Calculated properties

tetragonal RaAl2Se4 in I422 / r2SCAN+rVV10 / average Ra Bader charge 1.56 e / average Al Bader charge 2.23 e / average Se Bader charge -1.51 e
RbAlP2O7 in P-1 / DFT (r2SCAN) / average Rb Bader charge 0.90 e / average Al Bader charge 2.63 e / average P Bader charge 3.89 e / average O Bader charge -1.62 e
triclinic Eu2CuGe4O12 in P-1 / r2SCAN+U / average Eu Bader charge 2.18 e / average Cu Bader charge 1.29 e / average Ge Bader charge 2.49 e / average O Bader charge -1.30 e
orthorhombic TbFe6Ga6 in Immm / DFT (r2SCAN) / average Tb Bader charge 1.48 e / average Fe Bader charge -0.09 e / average Ga Bader charge -0.16 e
TiCoBeGa in F-43m / DFT (r2SCAN) / average Ti Bader charge 1.21 e / average Co Bader charge -1.24 e / average Be Bader charge 0.94 e / average Ga Bader charge -0.91 e
monoclinic Rb2Zn2SnTe4 in C2/m / r2SCAN+rVV10 / average Rb Bader charge 0.79 e / average Zn Bader charge 0.58 e / average Sn Bader charge 0.77 e / average Te Bader charge -0.87 e
triclinic BaCuO2(O2) in P-1 / DFT (r2SCAN) / average Ba Bader charge 1.63 e / average Cu Bader charge 1.25 e / average O Bader charge -0.72 e
Mn2NiIr in I-4m2 / DFT (r2SCAN) / average Mn Bader charge 0.70 e / average Ni Bader charge -0.21 e / average Ir Bader charge -1.20 e
monoclinic InZr3S6 in P2_1/m / DFT (r2SCAN) / average In Bader charge 0.81 e / average Zr Bader charge 2.10 e / average S Bader charge -1.18 e
hexagonal BaSrNi2O6 in P-6m2 / r2SCAN+U / average Ba Bader charge 1.63 e / average Sr Bader charge 1.69 e / average Ni Bader charge 1.48 e / average O Bader charge -1.05 e
trigonal YRhPt2Si2 in P-3m1 / DFT (r2SCAN) / average Y Bader charge 1.88 e / average Rh Bader charge -0.29 e / average Pt Bader charge -1.87 e / average Si Bader charge 1.07 e
monoclinic Hg2SeBrCl in C2/m / r2SCAN+rVV10 / average Hg Bader charge 0.59 e / average Se Bader charge -0.19 e / average Br Bader charge -0.49 e / average Cl Bader charge -0.50 e